Simulation summary

| crystal | symmetry | case | method | result | experiment |
|---|---|---|---|---|---|
| NaScSe2 | R-3m | - | DFT-r2SCAN | ε_inf 6.34 | - |
| BaIn6Sb2 | P4/mmm, #123 | - | r²SCAN, from the optical spectrum | free-carrier plasma energy 4.98 eV | - |
| CaF2 | Fm-3m, #225 | - | DFT-HSE06 | ε_inf 2.10; wavenumber of the softest optical phonon 245 cm^-1; phonon ω_max 469 cm^-1 | electronic permittivity = 2.056 (at visible frequencies) |
| SrSiN2 | R-3m | - | DFT-r2SCAN | conduction-band effective mass 0.42 m₀ | - |
| calcite-type GaBO3 | R-3c | - | DFT-HSE06 | static k value 10.0 | - |
| TiRhBe2 | Fm-3m, #225 | - | DFT-r2SCAN | volumetric mass density 6.20 g/cm3; decomposition energy ΔE_d (compound minus competing phases) 112 meV atom⁻¹; energy of cohesion 4.93 eV atom⁻¹; N(E_F) 0.35 per eV per atom | - |
| WPdP8 | P-31c, #163 | - | DFT-r2SCAN | net magnetization 0.00 Bohr magnetons per atom | - |
| BiPoI | R-3m | - | r²SCAN+rVV10 | volumetric mass density 7.57 g/cm3; decomposition energy ΔE_d (compound minus competing phases) 11 meV atom⁻¹; energy of cohesion 2.48 eV atom⁻¹ | - |
| InS | I4/mmm, #139 | start: HSE06 | G0W0@HSE06 | minimum direct G0W0 band gap (HSE06 starting point) 1.86 eV; smallest vertical gap relative to the band gap E_g, both from HSE06-based G₀W₀ 1.06 eV | InS (β, orthorhombic): smallest direct gap = 2.58 eV |
| LaO(OH) | P213, #198 | - | DFT-r2SCAN | volumetric mass density 5.36 g/cm3; energy of cohesion 5.70 eV atom⁻¹ | LaO(OH) (monoclinic, P21/m): density = 5.36 g/cm³ |
| Th2HgP2O2 | P42/nmc, #137 | temperature: 300 | PET-OMat, anharmonic (SCPH), static frequency at 300 K, on a structure that the potential relaxed and DFT didn't | static-limit frequency of the softest q = 0 optical phonon at 300 K from SCPH with a machine-learned force field 33 cm^-1 | - |
| Bi2TiMoO8 | C2, #5 | - | DFT-HSE06 | calculated E_gap 2.78 eV | - |